DFT results

Calculations on the (001) surface of ZrGeO4 (I41/a) (5.3 Å film) with PET-OMat-S (machine-learned potential) yield a γ_surf of 0.82 J/m².